Calculated properties

compound & space group & method & result \\
\hline
trigonal TlPbUBr6 & P-31c & r2SCAN+U & mean Bader basin volume (Tl) 34.9 Å³; mean Bader basin volume (Pb) 25.7 Å³; mean Bader basin volume (U) 23.0 Å³; mean Bader basin volume (Br) 43.7 Å³ \\
orthorhombic ZrCuSn & Pnma & r2SCAN meta-GGA & mean Bader basin volume (Zr) 16.2 Å³; mean Bader basin volume (Cu) 15.8 Å³; mean Bader basin volume (Sn) 23.9 Å³ \\
cubic ordered In0.75Ga1.25O3 & Ia-3d & r2SCAN meta-GGA & mean Bader basin volume (In) 11.6 Å³; mean Bader basin volume (Ga) 8.0 Å³; mean Bader basin volume (O) 12.3 Å³ \\
monoclinic TlCuPaS4 & P21/m & r2SCAN meta-GGA & mean Bader basin volume (Tl) 30.2 Å³; mean Bader basin volume (Cu) 12.2 Å³; mean Bader basin volume (Pa) 18.2 Å³; mean Bader basin volume (S) 24.5 Å³ \\